Computed values

When Li3BaTcN3 [R-3] is calculated with r2SCAN + spin-orbit coupling, the energy separation of the spin-split valence bands is 0.00 meV, the linear-in-k valence-band spin-splitting parameter is 0.00 eV Å, the SOC-induced conduction-band spin splitting is 0.00 meV and the spin-splitting parameter α of the conduction band is 0.00 eV Å. When Li6RuH8 [Fm-3m] is calculated with r2SCAN + spin-orbit coupling, the energy separation of the spin-split valence bands is 0.00 meV, the linear-in-k valence-band spin-splitting parameter is 0.00 eV Å, the SOC-induced conduction-band spin splitting is 0.00 meV and the spin-splitting parameter α of the conduction band is 0.00 eV Å. When orthorhombic ordered Rb0.8K0.2H [Immm] is calculated with r2SCAN + spin-orbit coupling, the energy separation of the spin-split valence bands is 0.00 meV, the linear-in-k valence-band spin-splitting parameter is 0.00 eV Å, the SOC-induced conduction-band spin splitting is 0.00 meV and the spin-splitting parameter α of the conduction band is 0.00 eV Å. When orthorhombic silicon monotelluride [Cmc2_1] is calculated with r2SCAN + spin-orbit coupling, the energy separation of the spin-split valence bands is 68 meV, the SOC-induced conduction-band spin splitting is 35 meV and the spin-splitting parameter α of the conduction band is 0.32 eV Å. When orthorhombic ZrAg2Rb2Se4 [C222] is calculated with r2SCAN + spin-orbit coupling, the energy separation of the spin-split valence bands is 0.00 meV, the linear-in-k valence-band spin-splitting parameter is 0.06 eV Å and the SOC-induced conduction-band spin splitting is 0.00 meV. When K3Sr2SbO6 [C2/m] is calculated with r2SCAN + spin-orbit coupling, the energy separation of the spin-split valence bands is 0.00 meV, the linear-in-k valence-band spin-splitting parameter is 0.00 eV Å, the SOC-induced conduction-band spin splitting is 0.00 meV and the spin-splitting parameter α of the conduction band is 0.00 eV Å. We ran r2SCAN + spin-orbit coupling on tetragonal Al4GaAgS8 [P-42m] and found that its energy separation of the spin-split valence bands is 0.00 meV and its SOC-induced conduction-band spin splitting is 0.00 meV. We ran r2SCAN + spin-orbit coupling on tetragonal Zr2SrBa2O7 [I4/mmm] and found that its energy separation of the spin-split valence bands is 0.00 meV, its linear-in-k valence-band spin-splitting parameter is 0.00 eV Å, its SOC-induced conduction-band spin splitting is 0.00 meV and its spin-splitting parameter α of the conduction band is 0.00 eV Å. We ran r2SCAN + spin-orbit coupling on Rb3ScV2O8 [P-3m1] and found that its energy separation of the spin-split valence bands is 0.00 meV, its linear-in-k valence-band spin-splitting parameter is 0.00 eV Å, its SOC-induced conduction-band spin splitting is 0.00 meV and its spin-splitting parameter α of the conduction band is 0.00 eV Å. When triclinic PtGe3P2 [P1] is calculated with r2SCAN + spin-orbit coupling, the energy separation of the spin-split valence bands is 35 meV, the SOC-induced conduction-band spin splitting is 0.00 meV and the spin-splitting parameter α of the conduction band is 0.17 eV Å. When monoclinic Cr2GaRbO8 [C2/m] is calculated with r2SCAN + spin-orbit coupling, the energy separation of the spin-split valence bands is 0.00 meV, the linear-in-k valence-band spin-splitting parameter is 0.00 eV Å, the SOC-induced conduction-band spin splitting is 0.00 meV and the spin-splitting parameter α of the conduction band is 0.00 eV Å. We ran r2SCAN + spin-orbit coupling on rhombohedral RuThH6 [R-3m] and found that its energy separation of the spin-split valence bands is 0.00 meV, its linear-in-k valence-band spin-splitting parameter is 0.00 eV Å, its SOC-induced conduction-band spin splitting is 0.00 meV and its spin-splitting parameter α of the conduction band is 0.00 eV Å. When LiLa2AsO6 [C2/m] is calculated with r2SCAN + spin-orbit coupling, the energy separation of the spin-split valence bands is 0.00 meV, the linear-in-k valence-band spin-splitting parameter is 0.00 eV Å, the SOC-induced conduction-band spin splitting is 0.00 meV and the spin-splitting parameter α of the conduction band is 0.00 eV Å. When monoclinic C14H15NO3S [P2_1] is calculated with r2SCAN + spin-orbit coupling, the energy separation of the spin-split valence bands is 0.00 meV and the SOC-induced conduction-band spin splitting is 0.00 meV. We ran r2SCAN + spin-orbit coupling on orthorhombic HfRb2S4 [Pbca] and found that its energy separation of the spin-split valence bands is 0.00 meV, its linear-in-k valence-band spin-splitting parameter is 0.00 eV Å, its SOC-induced conduction-band spin splitting is 0.00 meV and its spin-splitting parameter α of the conduction band is 0.00 eV Å. We ran r2SCAN + spin-orbit coupling on C2H6ClNO4S2 [P21/c] and found that its energy separation of the spin-split valence bands is 0.00 meV, its linear-in-k valence-band spin-splitting parameter is 0.00 eV Å, its SOC-induced conduction-band spin splitting is 0.00 meV and its spin-splitting parameter α of the conduction band is 0.00 eV Å. We ran r2SCAN + spin-orbit coupling on RbKCdSn [Amm2] and found that its energy separation of the spin-split valence bands is 0.00 meV, its SOC-induced conduction-band spin splitting is 0.00 meV and its spin-splitting parameter α of the conduction band is 0.16 eV Å. When triclinic C6H5Cl3Se [P-1] is calculated with r2SCAN + spin-orbit coupling, the energy separation of the spin-split valence bands is 0.00 meV, the linear-in-k valence-band spin-splitting parameter is 0.00 eV Å, the SOC-induced conduction-band spin splitting is 0.00 meV and the spin-splitting parameter α of the conduction band is 0.00 eV Å. When cubic barium dichloride is calculated with r2SCAN + spin-orbit coupling, the energy separation of the spin-split valence bands is 0.00 meV, the linear-in-k valence-band spin-splitting parameter is 0.00 eV Å, the SOC-induced conduction-band spin splitting is 0.00 meV and the spin-splitting parameter α of the conduction band is 0.00 eV Å. We ran r2SCAN + spin-orbit coupling on Li7NbO6 [R3] and found that its energy separation of the spin-split valence bands is 0.00 meV and its SOC-induced conduction-band spin splitting is 0.00 meV. When monoclinic AgYCa2Se4 [P2/m] is calculated with r2SCAN + spin-orbit coupling, the energy separation of the spin-split valence bands is 0.00 meV, the linear-in-k valence-band spin-splitting parameter is 0.00 eV Å, the SOC-induced conduction-band spin splitting is 0.00 meV and the spin-splitting parameter α of the conduction band is 0.00 eV Å. We ran r2SCAN + spin-orbit coupling on trigonal Mo2RhTlO8 [P-3m1] and found that its energy separation of the spin-split valence bands is 0.00 meV, its linear-in-k valence-band spin-splitting parameter is 0.00 eV Å, its SOC-induced conduction-band spin splitting is 0.00 meV and its spin-splitting parameter α of the conduction band is 0.00 eV Å. We ran r2SCAN + spin-orbit coupling on orthorhombic In4Ba5Te4Se7 [Imm2] and found that its energy separation of the spin-split valence bands is 0.00 meV, its linear-in-k valence-band spin-splitting parameter is 0.08 eV Å, its SOC-induced conduction-band spin splitting is 0.00 meV and its spin-splitting parameter α of the conduction band is 0.18 eV Å. We ran r2SCAN + spin-orbit coupling on rhombohedral PtY3Na3O8 [R-3m] and found that its energy separation of the spin-split valence bands is 0.00 meV, its linear-in-k valence-band spin-splitting parameter is 0.00 eV Å, its SOC-induced conduction-band spin splitting is 0.00 meV and its spin-splitting parameter α of the conduction band is 0.00 eV Å. We ran r2SCAN + spin-orbit coupling on trigonal SnSb2O6 [P-31m] and found that its energy separation of the spin-split valence bands is 0.00 meV, its linear-in-k valence-band spin-splitting parameter is 0.00 eV Å, its SOC-induced conduction-band spin splitting is 0.00 meV and its spin-splitting parameter α of the conduction band is 0.00 eV Å. We ran r2SCAN + spin-orbit coupling on Rb5NaF6 [C2/m] and found that its energy separation of the spin-split valence bands is 0.00 meV, its linear-in-k valence-band spin-splitting parameter is 0.00 eV Å, its SOC-induced conduction-band spin splitting is 0.00 meV and its spin-splitting parameter α of the conduction band is 0.00 eV Å. We ran r2SCAN + spin-orbit coupling on BaMg2(AsO4)2 [R-3] and found that its energy separation of the spin-split valence bands is 0.00 meV, its linear-in-k valence-band spin-splitting parameter is 0.00 eV Å, its SOC-induced conduction-band spin splitting is 0.00 meV and its spin-splitting parameter α of the conduction band is 0.00 eV Å. We ran r2SCAN + spin-orbit coupling on monoclinic ordered RuAs0.5P1.5 [Pm] and found that its energy separation of the spin-split valence bands is 38 meV and its SOC-induced conduction-band spin splitting is 13 meV. We ran r2SCAN + spin-orbit coupling on SrAl2H8 [C2/m] and found that its energy separation of the spin-split valence bands is 0.00 meV, its linear-in-k valence-band spin-splitting parameter is 0.00 eV Å, its SOC-induced conduction-band spin splitting is 0.00 meV and its spin-splitting parameter α of the conduction band is 0.00 eV Å. We ran r2SCAN + spin-orbit coupling on C17H15NO [P-1] and found that its energy separation of the spin-split valence bands is 0.00 meV, its linear-in-k valence-band spin-splitting parameter is 0.00 eV Å, its SOC-induced conduction-band spin splitting is 0.00 meV and its spin-splitting parameter α of the conduction band is 0.00 eV Å. We ran r2SCAN + spin-orbit coupling on Zr3WN6 [Cmc21] and found that its energy separation of the spin-split valence bands is 7 meV and its SOC-induced conduction-band spin splitting is 0.00 meV. We ran r2SCAN + spin-orbit coupling on triclinic C30H22Cl2N2O4Pt [P-1] and found that its energy separation of the spin-split valence bands is 0.00 meV, its linear-in-k valence-band spin-splitting parameter is 0.00 eV Å, its SOC-induced conduction-band spin splitting is 0.00 meV and its spin-splitting parameter α of the conduction band is 0.00 eV Å.